First-principles data

When In7Bi (Fm-3m) is calculated with r²SCAN, the states at the Fermi level is 0.43 per eV per atom. We ran r2SCAN+rVV10 on antifluorite K2S and found that its shear modulus is 9.8 GPa, its Young's modulus is 25.4 GPa, its Poisson ratio is 0.30, its density is 1.84 g/cm³, its hydrostatic bulk modulus is 21.3 GPa and its universal anisotropy index is 0.04. As measured, it has a density of 1.805 g/cm³ (C1 (antifluorite)). We ran r²SCAN on Zn3Co8Hf (P3m1) and found that its site moments (Hf) is -0.33 μB. When Rb2U2TiS6 (C2/m) is calculated with r2SCAN+rVV10, the states at Fermi level with spin-orbit coupling is 0.34 per eV per atom. We ran r²SCAN on ZnIrRuTa (F-43m) and found that its mean Bader charge (Ta) is 1.58 e, its mean Bader charge (Ru) is -0.64 e, its mean Bader charge (Ir) is -1.35 e and its mean Bader charge (Zn) is 0.42 e. We ran r²SCAN on ZnNi4Sr2Ge3 (P-4m2) and found that its interband ε2 (3 eV) is 7.0 and its interband ε2 (5 eV) is 5.8. We ran r²SCAN on Sn3AuY2 (Fmmm) and found that its interband ε2 (0.5 eV) is 59, its interband ε2 (0.75 eV) is 30, its interband ε2 (1 eV) is 31, its interband ε2 (1.25 eV) is 30, its interband ε2 (1.5 eV) is 29 and its interband ε2 (2 eV) is 25. We ran r²SCAN on Y3NiGe3 (C2/m) and found that its interband ε2 (0.5 eV) is 46, its interband ε2 (0.75 eV) is 42, its interband ε2 (1 eV) is 31, its interband ε2 (1.25 eV) is 15, its interband ε2 (1.5 eV) is 14 and its interband ε2 (2 eV) is 14. When Ni5Y2B4 (C2/m) is calculated with r²SCAN, the reflectance (450 nm) is 45 %, the reflectance (550 nm) is 46 %, the reflectance (633 nm) is 54 % and the reflectance (650 nm) is 55 %. We ran r²SCAN on ZrTi5N6 (C2/m) and found that its field gradient Vzz (Zr) is -0.39 ×10²¹ V/m², its field gradient's asymmetry (Zr) is 0.39, its quadrupole coupling size (Zr) is 1.65 MHz and its highest NQR line (Zr) is 0.481 MHz. When ScFeCsSe3 (Cmcm) is calculated with r2SCAN+rVV10, the energy of formation is -1.39 eV/atom. When Zn3Pd9La (C2/m) is calculated with r²SCAN, the colour CIELAB (L*) is 78, the colour CIELAB (a*) is 1, the colour CIELAB (b*) is 0.00 and the colour CIELAB (C*) is 1.